formula & symmetry & system & theory & remark & result & experimental value \\
\hline
Sc2ZrGa9 & P4/mmm & neutral Zr-on-Sc antisite, 24-atom cell, from the pure elements & PBEsol & - & defect formation enthalpy ΔHf 0.10 eV & - \\
tetragonal intermetallic Ba2CuZn7 & P-4m2, tetragonal & - & LDA & doubtful: it includes the strain energy of another functional's geometry & E_f -0.10 eV/atom & - \\
(010) monoclinic CaBiO2Cl surface & P21/m, monoclinic & film thickness 6.1 Å & r²SCAN & - & ionization potential (IP) 5.59 eV & - \\
monoclinic intermetallic Ti2NbRu6Al3 & C2/m, monoclinic & neutral missing Al atom (VAl) (site 2 of 2), 24-atom supercell & HSE12 & - & density of states N(E) averaged over approximately EF ± 0.4 eV 0.485 states/eV per atom & - \\
tetragonal Nb2MnSi2 (niobium manganese silicide) & P4/mbm, tetragonal & Al substitutional on Si (AlSi), 1 of 12 replaced & PBEsol & not the ground state & density of states N(E) averaged over approximately EF ± 0.4 eV 0.560 states/eV per atom; spin polarization near the Fermi level -6.81 %; total spin magnetic moment of the cell 14.42 Bohr magnetons; maximum atom-resolved spin moment 2.453 Bohr magnetons & - \\
trigonal Ti2As (titanium arsenide) & P31m, trigonal & Nb substitutional on Ti (NbTi) (12-fold site), 1 of 18 replaced & HSE06 & - & substitution energy 0.80 eV & - \\
(100) tetragonal Ge surface & P43212, tetragonal & H-terminated 14.8 Å slab & LAK & doubtful: it includes the strain energy of another functional's geometry & γ (relative to bulk and molecular H2) 0.248 J m⁻² & - \\
(0001) hexagonal intermetallic MoPt3Pd3 surface & P63/m, hexagonal & film thickness 4.5 Å & PBEsol & - & γ_surf 2.01 J m⁻² & - \\
hexagonal Ti & P6/mmm, hexagonal & substitutional Pt (PtTi) (14-fold site), 1 of 36 replaced & r²SCAN & - & lattice constant a 4.566 Å; cell parameter along the c axis 2.795 Å; average bond length at the dopant site (14 nearest neighbors) 2.945 Å; volume change per atom -1.095 % & - \\
tetragonal intermetallic ScAg5 & P4/mmm, tetragonal & - & optB88-vdW & - & density of states N(E) averaged over approximately EF ± 0.4 eV 0.460 states/eV per atom & - \\
triclinic GaPTe2Se2 & P1, triclinic & - & LDA & doubtful: it relaxed to a cell whose proportions differ from the given one's by over 8% & average volume per atom 27.1 A^3/atom & - \\
monoclinic Sb4ScBi3Se6Te6 & Pm, monoclinic & - & HSE06+D3 & - & energy relative to the composition-weighted average of Sb2Sc2Se3Te3 and Sb2Bi2Se3Te3 in their R3m forms 5.382 meV/atom & - \\
TaAu4 & C2/m & Ti substituting for Ta, 1 in 6 & PBEsol & - & lattice constant a 9.018 Å; lattice parameter b 4.147 Å; cell parameter along the c axis 6.373 Å; average bond length at the dopant site (12 nearest neighbors) 2.862 Å; volume change per atom -0.364 % & - \\
Ta4NiP & P4/mcc & - & r²SCAN & - & density of states N(E) averaged over approximately EF ± 0.4 eV 0.672 states/eV per atom & - \\
rhombohedral CaScSe2 (calcium scandium selenide) & R-3m, rhombohedral & - & PET-MAD-S 1.6 (machine-learned potential) & - & average volume per atom 22.9 A^3/atom & - \\
trigonal Ba3FeSb2O6 & P-3m1, trigonal & - & r²SCAN & not the ground state & density of states N(E) averaged over approximately EF ± 0.4 eV 0.301 states/eV per atom; spin polarization near the Fermi level -35.63 %; maximum atom-resolved spin moment 3.714 Bohr magnetons & - \\
(10-10) hexagonal intermetallic Sc2ZrAl6 surface & P6/mmm, hexagonal & film thickness 19.9 Å & optB86b-vdW & - & density of states N(E) averaged over approximately EF ± 0.2 eV 0.447 states/eV per atom & - \\
trigonal Sr3Ga3Si2SbO14 & P321, trigonal & - & PBEsol & - & c13 77.22 GPa; c33 201.8 GPa; c44 50.43 GPa; ν_VRH 0.311 & - \\
cubic Cu3AsS4 & P-43m, cubic & P substitutional on As (PAs), 1 of 4 replaced & r²SCAN & - & density of states N(E) averaged over approximately EF ± 0.4 eV 0.341 states/eV per atom & - \\
monoclinic intermetallic YScPt2Ag2 & Pm, monoclinic & - & HSE12+SOC & doubtful: it includes the strain energy of another functional's geometry & energy relative to the composition-weighted average of YPtAg and ScPtAg in their Cmcm forms 18.95 meV/atom & - \\
tetragonal SrSeO4 & I41/a, tetragonal & - & HSE06 & - & lattice constant a 5.253 Å; cell parameter along the c axis 12.24 Å; theoretical density 4.533 g/cm3; average nearest-neighbor distance 1.805 Å; minimum distance between any two atoms 1.643 Å & SrSeO4 (orthorhombic): density 4.23 g/cm³ \\
(110) tetragonal intermetallic Sr4Mg5La surface & P4/mmm, tetragonal & film thickness 5.7 Å & HSE12s & - & calculated band gap 0.00 eV & - \\
monoclinic SrYF5 (strontium yttrium fluoride) & C2/c, monoclinic & Br substitutional on F (BrF) (2-fold site), 1 of 20 replaced & HSE06 & - & lattice constant a 4.612 Å; lattice parameter b 15.72 Å; cell parameter along the c axis 5.849 Å; average bond length at the dopant site (2 nearest neighbors) 2.812 Å; volume change per atom 8.966 % & - \\
Cd3SSeTe & Cc & - & PET-OMat-S (machine-learned potential) & - & Hill-averaged shear modulus GH 14.79 GPa; isotropic Young's modulus in the Voigt–Reuss–Hill (VRH) scheme 39.75 GPa; ν_VRH 0.344; aggregate compressional wave velocity VP 3.454 km s⁻¹; polycrystalline transverse sound velocity 1.683 km s⁻¹; Debye temperature from elastic constants 180.1 K & - \\
4Hc-TaSe2 & - & - & HSE06 & - & density of states N(E) averaged over approximately EF ± 0.4 eV 0.547 states/eV per atom & - \\
orthorhombic ScAuO3 (scandium gold oxide) & Cmmm, orthorhombic & neutral missing Sc atom (VSc), 30-atom supercell & HSE06 & - & calculated energy gap between occupied and unoccupied states 0.673 eV; total spin magnetic moment of the cell 3 Bohr magnetons; maximum atom-resolved spin moment 0.676 Bohr magnetons & - \\
CoNiGe & Pmc21 & neutral Ni-on-Ge antisite (next to 3 Co and 7 Ni), 24-atom cell, from the pure elements & SevenNet-l3i5 (machine-learned potential) & - & defect formation enthalpy ΔHf 1.23 eV & - \\
(100) tetragonal intermetallic TaPd surface & P4/nmm, tetragonal & film thickness 6.6 Å & EAM (force field) & - & γ_surf 2.00 J m⁻² & - \\
Zr4NbN4 & I4/m & neutral Zr interstitial, 36-atom cell & r2SCAN+rVV10 & - & density of states N(E) averaged over approximately EF ± 0.4 eV 0.349 states/eV per atom & - \\
(110) cubic intermetallic MgZrPd2 surface & Fm-3m, cubic & film thickness 6.9 Å & r²SCAN & - & γ_surf 1.40 J m⁻² & - \\
(10-10) rhombohedral MgPb3S2Se2 surface & R-3m, rhombohedral & film thickness 3.6 Å & HSE06 & - & γ_surf 0.39 J m⁻² & - \\
tetragonal Ca2PtPd3Si4 (calcium platinum palladium silicide) & P-4m2, tetragonal & neutral Pt antisite on the Si site (PtSi) (site 1 of 3), relative to the pure elements, supercell of 40 atoms & SCAN+rVV10 & doubtful: it includes the strain energy of another functional's geometry & defect formation enthalpy ΔHf 0.24 eV & - \\